First-principles data

With r2SCAN+rVV10//rev-vdW-DF2, we obtain for Ru(cyclo[C(CH(CH2)(CH3))CHCHC(CH3)CHCH])(chd) adsorbed on Ru(10-15) (chd: 1,3-cyclohexadiene) (remark: the same calculation in rev-vdW-DF2 missed its lab check) a formation energy referenced to solid Ru and gas-phase CH4 and H2 of 12.21 eV. With HISS, we obtain for substitutional N at the O site in amorphous InGaZnO4 (replacing O that was bonded to Zn at 1.92, 1.95 and 2.22 Å and In at 2.09 Å, Fermi energy at the conduction band edge, with respect to ½N2 and ½O2) (remark: a learned potential made the glass; not checked against measurements, and a related check on crystals missed; a single hole may be bound too weakly; one site in one model) an E^f (q = 0) of 4.78 eV. Calculations on single-atom O adsorbate on the Mo(321) facet with optB88-vdW//rev-vdW-DF2 (remark: the same calculation in rev-vdW-DF2 missed its lab check) yield a formation energy referenced to gas-phase H2O and H2 of -1.89 eV. With r2SCAN+rVV10//rev-vdW-DF2, we obtain for CH adsorbed on Rh(111) already carrying 15.9 Zn adatoms per square nanometre (surface cell area 1.01 nm²) (remark: the same calculation in rev-vdW-DF2 missed its lab check on clean surfaces; the slab's lower magnetic state isn't used) a formation energy referenced to gas-phase CH4 and H2 of 3.01 eV and an adsorption energy penalty vs. the clean surface (positive = weaker binding) of 2.41 eV. With optB88-vdW//rev-vdW-DF2, we obtain for CH2C(CH)O adsorbed on Ir(111) (remark: the same calculation in rev-vdW-DF2 missed its lab check) a ΔE_form with CH4, H2O and H2 gases as the energy reference of 3.20 eV. Calculations on interstitial O in a non-crystalline In-Ga-Zn mixed oxide (In:Ga:Zn = 3:2:1 by moles of metal) (at a site where it rests at charge 0 as a peroxide ion, with O bonded to In at 2.11 Å, In at 2.34 Å, In at 2.56 Å, and O bonded to In at 2.17 Å, In at 2.26 Å, In at 2.31 Å, Fermi level at the conduction band minimum, against ½O2) with HSE06 (relaxed in HSE06) (remark: a learned potential made the glass; not checked against measurements, and a related check on crystals missed; one site in one model) yield an E^f (q = 0) of 1.10 eV.